rhombohedral ordered PbGeS<sub>1.5</sub>Se<sub>0.5</sub> (R-3m, No. 166) | r²SCAN | mass density 6.429 g/cm^3 | mean NN distance 2.842 Å | a 4.050 Å | lattice parameter c 40.09 Å | average nearest-neighbor distance at the 6-coordinate Ge site 2.796 Å
trigonal Sc<sub>3</sub>HfAl<sub>2</sub>C<sub>2</sub> (P3m1, No. 156) | r²SCAN | mass density 4.693 g/cm^3 | mean NN distance 2.466 Å | a 3.284 Å | lattice parameter c 14.83 Å | average nearest-neighbor distance at the 12-coordinate Al site 3.195 Å
trigonal Ti<sub>4</sub>CN<sub>3</sub> (P-3m1, No. 164) | r²SCAN | mass density 5.272 g/cm^3 | mean NN distance 2.117 Å | a 2.953 Å | lattice parameter c 10.24 Å | average nearest-neighbor distance at the 6-coordinate Ti site 2.132 Å
rhombohedral PbB<sub>2</sub>SnO<sub>6</sub> (R-3, No. 148) | r²SCAN | mass density 6.076 g/cm^3 | mean NN distance 1.564 Å | a 4.980 Å | lattice parameter c 16.93 Å | average nearest-neighbor distance at the 6-coordinate Sn site 2.055 Å
cubic YLaInSn (F-43m, No. 216) | r²SCAN | mass density 6.629 g/cm^3 | mean NN distance 3.348 Å | a 7.732 Å | average nearest-neighbor distance at the 8-coordinate Y site 3.348 Å
CdO (Fm-3m), +2.4% biaxial strain in the (001) plane | r²SCAN | mass density 7.987 g/cm^3 | mean NN distance 2.299 Å | shortest O–X distance (X in the first shell) 2.299 Å | longest O bond length in the first coordination shell 2.409 Å | strain perpendicular to the (001) plane -2.282 %; vs expt.: unstrained CdO (Fm-3m): density = 8.11 g/cm³ (specific gravity)
trigonal ZnSnSe (P3m1, No. 156) | r²SCAN | mass density 6.480 g/cm^3 | mean NN distance 2.698 Å | a 3.854 Å | lattice parameter c 5.240 Å | average nearest-neighbor distance at the 6-coordinate Zn site 2.747 Å
cubic PbSe<sub>2</sub> (Pa-3, No. 205) | PBEsol | mass density 6.652 g/cm^3 | mean NN distance 2.596 Å | a 7.144 Å | average distance from the Se site to the atoms in its nearest-neighbour shell 2.371 Å